r2SCAN, against HSE06's band edges run on Al2SiTe (space group I-42d), H interstitial finished: defect's donor level, below the conduction-band bottom = 0.78 eV, defect's deepest level, from the nearer band edge = 0.78 eV, defect's acceptor level, above the valence-band top = 0.82 eV, formation energy of interstitial H⁺ at the valence-band top = 0.62 eV